DFT results

a (100)-oriented monoclinic Y2IrGe surface [P21/m, monoclinic] (10.7 Å slab) was studied in HSE06 hybrid DFT (remark: doubtful: it includes the strain energy of another functional's geometry), where its surface formation energy equals 1.2 J/m^2.

Within HSE06 hybrid DFT, a (11-20)-oriented rhombohedral CaZrP2 surface [R3m, rhombohedral] (7.6 Å slab) (remark: doubtful: it includes the strain energy of another functional's geometry) is found to have a surface formation energy of 1.1 J/m^2.

Within r2SCAN meta-GGA, the (110) surface of Sc4Rh3Cu [P4/mmm] (6.7 Å film) is found to have an average nearest-neighbor distance of 2.700 angstrom, an extent of the slab's atomic coordinates along the surface normal of 4.643 angstrom and a separation of the closest pair of atoms of 2.606 angstrom.

Sr substituting for K in RbKAlF5 [Pmmm] (1 in 4) was studied in r2SCAN+SOC (remark: doubtful: it includes the strain energy of another functional's geometry), where its substitutional energy equals 0.9 eV.

Within DFT (PBEsol), a (010)-oriented orthorhombic Ti2TaNbO8 surface [Immm, orthorhombic] (9.9 Å slab) is found to have a total magnetic moment per atom of 0.1 μB per atom.

The (100) surface of Zr2Co2Sn [P4/mbm] (14.2 Å film) was studied in DFT (PBEsol), where its computed E_gap equals 0.0 eV.

Within HISS, a (101) film of NbIr (about 9 Å thick, with V for the outermost Nb) is found to have a total magnetic moment per atom of 0.5 μB per atom.

Within r2SCAN+SOC, V_Sc[0] in rhombohedral MgSc2Au4Al [R-3m, rhombohedral] (32-atom cell, chemical potentials of the pure elements) (remark: doubtful: it includes the strain energy of another functional's geometry) is found to have a formation enthalpy of 2.8 eV.

tetragonal ordered InAs0.5Sb0.5 [I-42d, tetragonal] was studied in PET-OMAD-S (machine-learned potential), where its C44 equals 29.95 GPa, its Poisson's ratio from the Hill-averaged bulk and shear moduli equals 0.297, its HV (empirical estimate) equals 3.307 GPa, its polycrystalline P-wave velocity equals 3.661 km s⁻¹, its vt (polycrystal) equals 1.967 km s⁻¹ and its Debye temperature ΘD from the average sound velocity equals 207.6 K.

Within DFT (PBEsol), a (111)-oriented cubic Rb2TaCl6 surface [Fm-3m, cubic] (23.0 Å slab) is found to have a work function φ of 3.4 eV.

Within HSE06 hybrid DFT, a (11-20)-oriented trigonal Ti3Pt2NiGe3 surface [P3m1, trigonal] (8.2 Å slab) (remark: doubtful: it includes the strain energy of another functional's geometry) is found to have a surface formation energy of 2.2 J/m^2.

Within HSE06 hybrid DFT, a (010)-oriented orthorhombic Ba5RhAu2 surface [Pbam, orthorhombic] (13.4 Å slab) (remark: doubtful: it includes the strain energy of another functional's geometry) is found to have a surface formation energy of 0.2 J/m^2.

InGa5Sb3BiAs2 [Pm] was studied in PBEsol+D3(BJ) (remark: doubtful: it includes the strain energy of another functional's geometry), where its formation enthalpy equals -0.1 eV per atom.

V_Hf[0] in hexagonal HfTaPd6 [P63/mmc, hexagonal] (48-atom cell, chemical potentials of the pure elements) was studied in DFT (PBEsol), where its formation enthalpy equals 2.6 eV.

Within M11, Se_Pb[0] (site 5 of 7) in triclinic Pb7SnSe3Te5 [P1, triclinic] (periodic cell with 32 atoms) is found to have a computed largest gap near EF of 4.191 eV and a computed gap between the highest occupied and lowest unoccupied levels of 4.191 eV.

Within r2SCAN meta-GGA, Pd_Ni (site 1 of 3) in tetragonal Ni3Fe [P4/nmm, tetragonal] (16.7% Pd doping) is found to have a cell parameter a of 2.537 angstrom, an average distance from the dopant site to its 12 nearest neighbors of 2.598 angstrom and a volume change per atom of 6.122 %.

V_Br[0] (site 1 of 2) in rhombohedral CaIn2PbBr6 [R3, rhombohedral] (periodic cell with 30 atoms) was studied in r2SCAN meta-GGA, where its net magnetic moment of the simulation cell (spin only) equals 1 Bohr magnetons and its highest spin magnetic moment among all atomic sites equals 0.221 Bohr magnetons.

Pt_Ti in B2 TiCo (1 in every 16 substituted) was studied in r2SCAN meta-GGA, where its cell parameter a equals 2.980 angstrom, its average distance from the dopant site to its 8 nearest neighbors equals 2.688 angstrom and its volume change per atom equals -0.795 %.

monoclinic CaMg3Ti4O12 [Pm, monoclinic] was studied in r2SCAN meta-GGA (remark: doubtful: the cell and its end members may not have kept one structure), where its energy relative to the composition-weighted average of CaTiO3 and MgTiO3 in their Pnma forms equals 18.89 meV per atom.

Within DFT-LDA, a neutral La vacancy in La2RhNi8Al [Cmmm] (36-atom cell, from the pure elements) (remark: doubtful: it includes the strain energy of another functional's geometry) is found to have a formation enthalpy of 5.4 eV.

Pt_Ge[0] in cubic Pt7Ge [Fm-3m, cubic] (32-site supercell, μ_Ge at the Ge-rich limit) was studied in HSE06 hybrid DFT (remark: doubtful: it includes the strain energy of another functional's geometry), where its formation enthalpy equals 2.4 eV.

a (100)-oriented tetragonal Zr2Ag3 surface [P4/nmm, tetragonal] (7.0 Å slab) was studied in r2SCAN+D3(BJ)-ATM, where its electronic DOS in a window of about ±0.2 eV centered on the Fermi energy equals 0.920 states/eV per atom.

a (001)-oriented triclinic Ca2MnN3 surface [P-1, triclinic] (17.3 Å slab) was studied in r2SCAN meta-GGA, where its electronic DOS in a window of about ±0.2 eV centered on the Fermi energy equals 0.169 states/eV per atom, its degree of spin polarisation around EF equals 99.82 % and its highest spin magnetic moment among all atomic sites equals 0.880 Bohr magnetons.

monoclinic SrCaLa2Ag2Te6 [Pm, monoclinic] was studied in DFT (PBEsol), where its modulus of rigidity (Hill average) equals 20.49 GPa, its Young's modulus (Voigt–Reuss–Hill average) equals 52.25 GPa, its maximum zone-centre phonon frequency ω_max of the modelled cell equals 178.0 cm⁻¹, its energy relative to the composition-weighted average of CaLaAgTe3 and SrLaAgTe3 in their P21/m forms equals 2.523 meV per atom, its Poisson's ratio from the Hill-averaged bulk and shear moduli equals 0.275 and its polycrystalline P-wave velocity equals 3.280 km s⁻¹.

Within r2SCAN meta-GGA, Ag_Ti in cubic Laves phase TiCo2 (1 in every 16 substituted) (remark: doubtful: it includes the strain energy of another functional's geometry) is found to have a substitutional energy of 1.7 eV.

Within r2SCAN meta-GGA, the (101) surface of AgBiF4 [P4/mmm] (6.5 Å film) is found to have an ionization potential (IP) of 6.3 eV.

C substituting for S (site 1 of 3) in GeS2 [Fdd2] (1 in 24) was studied in PBE0, where its computed largest gap near EF equals 3.478 eV, its computed gap between the highest occupied and lowest unoccupied levels equals 3.478 eV, its net magnetic moment of the simulation cell (spin only) equals 2 Bohr magnetons and its highest spin magnetic moment among all atomic sites equals 1.106 Bohr magnetons. When undoped GeS2 (phase not stated) is measured, the band gap is 3.4 eV.

Within DD-r2SCANH, Cd_Bi in hexagonal Bi2Ge3O9 [P63/m, hexagonal] (1 in every 4 substituted) is found to have a computed largest gap near EF of 3.689 eV, a computed gap between the highest occupied and lowest unoccupied levels of 0.835 eV, a net magnetic moment of the simulation cell (spin only) of 1 Bohr magnetons and a highest spin magnetic moment among all atomic sites of 0.188 Bohr magnetons.

Within DFT-LDA, tetragonal MgTaN2 [I41/amd, tetragonal] is found to have an electronic DOS in a window of about ±0.4 eV centered on the Fermi energy of 0.203 states/eV per atom.

Within r2SCAN meta-GGA, orthorhombic CuAgCr2Sn2Se8 [Imm2, orthorhombic] is found to have a formation enthalpy of -0.6 eV per atom.

Nb substituting for Sn in SrLa2SnO6 [P21/c] (1 in 4) was studied in HSE06 hybrid DFT, where its substitutional energy equals -3.1 eV.

a (11-20)-oriented hexagonal BaHfAs2 surface [P63/mmc, hexagonal] (10.0 Å slab) was studied in DFT-LDA, where its work function φ equals 3.5 eV.